## lead uranate (PbUO4) (space group Pbcm), p-type transport
HSE06 + spin-orbit coupling results
S (300 K, doping 1e+18 cm⁻³): 483 μV K⁻¹
S (300 K, doping 1e+19 cm⁻³): 288 μV K⁻¹
S (300 K, doping 1e+20 cm⁻³): 115 μV K⁻¹
S (300 K, doping 1e+21 cm⁻³): 26 μV K⁻¹

## MgZnSnSe4 (space group I-4)
r2SCAN+rVV10 and r2SCAN results
elastic modulus c16: 1.1 GPa

## Sr4MnTaO8 (space group Cmmm)
DFT-HSE06 results
electronic dielectric constant: 3.91
RI: 1.98
birefringence: 0.054
sub-gap reflectivity R: 0.108
αel: 23.4 Å³ per formula unit

## Cu3FeS4 (space group P-43m)
DFT-r2SCAN results
remark: without LO-TO splitting
top zone-centre optical mode: 354 cm^-1

## copper diselenite (CuSe2O5) (space group C2/c)
r2SCAN+rVV10 and HSE06 results
band center of the strongest IR absorption: 745 cm^-1
IR intensity of the most intense mode: 1810 km/mol
total IR intensity: 4045 km/mol
highest infrared-active longitudinal optical mode frequency: 892 cm^-1

## palladium(II) sulfate (PdSO4) (space group C2/c), at 600 K
DFT-r2SCAN results
median phonon MFP for thermal transport: 19 nm
median group velocity of heat-carrying phonons: 2.7 km/s
median heat-carrier lifetime: 6.6 ps

## Y3NbO7 (space group C2221)
DFT-r2SCAN results
dominant Raman mode frequency: 774 cm^-1
area % of the strongest Raman peak: 27
scattering efficiency of the strongest Raman-active phonon: 240 ×10⁻⁹ per cm per sr
Raman efficiency summed over all modes: 880 ×10⁻⁹ per cm per sr
directionally averaged high-frequency permittivity: 4.37

## TlPt2S3 (space group P-3m1), electron carriers
r2SCAN + spin-orbit coupling results
remark: The undoped crystal's own electrons and holes change the coefficient by 10 μV/K or more up to 10¹⁸ per cm³ at 900 K, and the second set's often at heavier doping and lower temperature too. Those values hang on the gap, and on giving electrons and holes the same relaxation time. r2SCAN usually makes a gap too narrow. HSE06 gives these bands a gap of 1.51 eV
S (900 K, doping 1e+18 cm⁻³): -533 μV K⁻¹
S (900 K, doping 1e+19 cm⁻³): -533 μV K⁻¹
S (900 K, doping 1e+20 cm⁻³): -340 μV K⁻¹
S (900 K, doping 1e+21 cm⁻³): -147 μV K⁻¹

## BaAuO2 (space group C2/m), at 300 K
DFT-r2SCAN results
lattice contribution to the thermal conductivity parallel to a: 5.1 W/mK
lattice thermal conductivity along the b axis: 2.5 W/mK
LTC along the c-axis: 2.8 W/mK

## Li2Ga2GeS6 (space group Fdd2), p-type transport
HSE06 + spin-orbit coupling results
maximum PF/τ at 300 K: 6.0 ×10¹⁰ W/(m K² s)
maximum PF/τ at 600 K: 13 ×10¹⁰ W/(m K² s)
maximum PF/τ at 900 K: 17 ×10¹⁰ W/(m K² s)

## Zr3Ni2Pd2Sb4 (space group Pm)
HSE06 + spin-orbit coupling results
intrinsic Seebeck coefficient along the direction of highest electrical conductivity at 300 K: 12 μV K⁻¹
intrinsic Seebeck coefficient along the direction of highest electrical conductivity at 600 K: 23 μV K⁻¹
intrinsic Seebeck coefficient along the direction of highest electrical conductivity at 900 K: 25 μV K⁻¹
300 K undoped thermopower along the axis of second-highest σ: -37 μV K⁻¹
600 K undoped thermopower along the axis of second-highest σ: -52 μV K⁻¹
900 K undoped thermopower along the axis of second-highest σ: -60 μV K⁻¹

## Ag2SiTe3 (space group Cmc21)
r2SCAN+rVV10 results
dNN(Si–Te): 2.48 angstrom
dNN(Ag–Te): 2.75 angstrom

## Sc2GeSe4 (space group Fd-3m), p-type transport
r2SCAN + spin-orbit coupling results
remark: The undoped crystal's own electrons and holes change the coefficient by 10 μV/K or more up to 10¹⁸ per cm³ at 600 K and up to 10¹⁹ at 900 K, and the second set's often at heavier doping and lower temperature too. Those values hang on the gap, and on giving electrons and holes the same relaxation time. r2SCAN usually makes a gap too narrow. HSE06 gives these bands a gap of 1.19 eV
S (600 K, doping 1e+18 cm⁻³): 683 μV K⁻¹
S (600 K, doping 1e+19 cm⁻³): 501 μV K⁻¹
S (600 K, doping 1e+20 cm⁻³): 305 μV K⁻¹
S (600 K, doping 1e+21 cm⁻³): 119 μV K⁻¹

## SrCaCoN2 (space group C2/m)
DFT-r2SCAN results
vibrational contribution to the free energy at 50 K: 52 meV/atom
vibrational contribution to the free energy at 100 K: 49 meV/atom
vibrational contribution to the free energy at 200 K: 37 meV/atom
vibrational contribution to the free energy at 298 K: 16 meV/atom
vibrational contribution to the free energy at 600 K: -88 meV/atom
vibrational contribution to the free energy at 1000 K: -283 meV/atom

## mullite-type Al5O6(BO3), electron carriers
HSE06 + spin-orbit coupling results
S (600 K, doping 1e+18 cm⁻³): -492 μV K⁻¹
S (600 K, doping 1e+19 cm⁻³): -296 μV K⁻¹
S (600 K, doping 1e+20 cm⁻³): -122 μV K⁻¹

## Zn2V3O8 (space group P1), at 600 K
r2SCAN+U results
50% thermal conductivity accumulation frequency at 100 nm grain size: 64 cm^-1
90% thermal conductivity accumulation frequency at 100 nm grain size: 186 cm^-1